DFT results

At the EV93 level, ZnBaGe$_{3}$(100) surface (I4mm, #107) (9.4 Å thick film) (remark: doubtful) shows an electronic density of states near the Fermi level (within about 0.2 eV) of 0.402 states/eV per atom. According to optB88-vdW, Pt$_{3}$W(100) surface (Pmmn, #59) (6.8 Å thick film) has an electronic density of states near the Fermi level (within about 0.2 eV) of 0.727 states/eV per atom. According to HSE12s, a (001) thin film of selenium (Se) (thickness ≈ 11 Å) has an electronic density of states near the Fermi level (within about 0.2 eV) of 0.240 states/eV per atom. According to WC, MoNb$_{2}$(001) surface (I4/mmm, #139) (19.4 Å thick film) has an electronic density of states near the Fermi level (within about 0.2 eV) of 1.022 states/eV per atom.